Simulation summary

| crystal | space group | functional | result |
|---|---|---|---|
| ordered Mo0.375W0.625 | I-4m2 | PET-OMAD-S (machine-learned potential) | elastic constant C44 105.2 GPa; Poisson's ratio (Hill average) 0.329; longitudinal speed of sound in a polycrystal 5.159 km/s; transverse speed of sound in a polycrystal 2.605 km/s; elastic Debye temperature 348.2 K |
| ordered In0.5Ga0.375Al0.125Sb | P-4m2 | PBEsol | elastic constant C44 30.58 GPa; Poisson's ratio (Hill average) 0.282; Vickers hardness (empirical estimate) 3.571 GPa; longitudinal speed of sound in a polycrystal 3.772 km/s; transverse speed of sound in a polycrystal 2.077 km/s; elastic Debye temperature 218.0 K |
| intermetallic MgRh2In | Fm-3m | r2SCAN | elastic constant C44 95.10 GPa; Poisson's ratio (Hill average) 0.282; longitudinal speed of sound in a polycrystal 5.330 km/s; transverse speed of sound in a polycrystal 2.935 km/s; elastic Debye temperature 389.6 K |
| Ir2CuAl | Fm-3m | LDA | elastic constant C44 161.9 GPa; Poisson's ratio (Hill average) 0.316; longitudinal speed of sound in a polycrystal 5.247 km/s; transverse speed of sound in a polycrystal 2.722 km/s; elastic Debye temperature 386.9 K |
| Sc4C2SbP | P-6m2 | PET-OMat-S (machine-learned potential) | elastic constant C44 50.15 GPa; Poisson's ratio (Hill average) 0.280; longitudinal speed of sound in a polycrystal 6.253 km/s; transverse speed of sound in a polycrystal 3.458 km/s; elastic Debye temperature 446.2 K |
| Ti2NiPd | P4mm | PET-OMat-S (machine-learned potential) | elastic constant C44 63.83 GPa; Poisson's ratio (Hill average) 0.331 |
| ordered Sr0.5Ca0.5O | I41/amd | rigid-ion Morse (force field) | elastic constant C44 36.25 GPa; Poisson's ratio (Hill average) 0.268; longitudinal speed of sound in a polycrystal 6.100 km/s; transverse speed of sound in a polycrystal 3.433 km/s; elastic Debye temperature 458.1 K |
| As2Ga5N2P | R3m | PET-OMat-S (machine-learned potential) | elastic constant C44 40.15 GPa; Poisson's ratio (Hill average) 0.276; Vickers hardness (empirical estimate) 6.430 GPa; longitudinal speed of sound in a polycrystal 5.188 km/s; transverse speed of sound in a polycrystal 2.885 km/s; elastic Debye temperature 364.4 K |
| intermetallic RhPtNiAl3 | P4mm | PET-OMAD-S (machine-learned potential) | elastic constant C44 101.7 GPa; Poisson's ratio (Hill average) 0.356; longitudinal speed of sound in a polycrystal 5.217 km/s; transverse speed of sound in a polycrystal 2.469 km/s; elastic Debye temperature 351.1 K |
| B6P2AsSb3 | P3m1 | PET-OMat-S (machine-learned potential) | elastic constant C44 84.55 GPa; Poisson's ratio (Hill average) 0.173; Vickers hardness (empirical estimate) 14.76 GPa; longitudinal speed of sound in a polycrystal 6.972 km/s; transverse speed of sound in a polycrystal 4.385 km/s; elastic Debye temperature 577.2 K |
| LaSn2Sb | P4/mmm | MACE-MPA-0 (machine-learned potential) | elastic constant C44 18.02 GPa; Poisson's ratio (Hill average) 0.350; longitudinal speed of sound in a polycrystal 3.297 km/s; transverse speed of sound in a polycrystal 1.585 km/s; elastic Debye temperature 174.7 K |
| TaMoN2 (tantalum molybdenum nitride) | P321 | PET-OMAD-S (machine-learned potential) | elastic constant C44 156.3 GPa; Poisson's ratio (Hill average) 0.329; longitudinal speed of sound in a polycrystal 6.368 km/s; transverse speed of sound in a polycrystal 3.215 km/s; elastic Debye temperature 483.7 K |
| Ti3HfCN3 | I4mm | MACE-MPA-0 (machine-learned potential) | elastic constant C44 171.1 GPa; Poisson's ratio (Hill average) 0.227; longitudinal speed of sound in a polycrystal 8.330 km/s; transverse speed of sound in a polycrystal 4.954 km/s; elastic Debye temperature 750.7 K |
| CGePb2 | R3m | PET-OMAD-S (machine-learned potential) | elastic constant C44 21.46 GPa; Poisson's ratio (Hill average) 0.334; longitudinal speed of sound in a polycrystal 3.085 km/s; transverse speed of sound in a polycrystal 1.541 km/s; elastic Debye temperature 177.3 K |
| ordered SnS0.2Se0.8 | I4/mmm | HSE06 | elastic constant C44 18.44 GPa; Poisson's ratio (Hill average) 0.257; longitudinal speed of sound in a polycrystal 4.009 km/s; transverse speed of sound in a polycrystal 2.293 km/s; elastic Debye temperature 254.0 K |
| ordered Hg0.5Zn0.5Se0.25Te0.75 | P-4m2 | MACE-MPA-0 (machine-learned potential) | elastic constant C44 23.34 GPa; Poisson's ratio (Hill average) 0.324; longitudinal speed of sound in a polycrystal 3.118 km/s; transverse speed of sound in a polycrystal 1.591 km/s; elastic Debye temperature 167.9 K |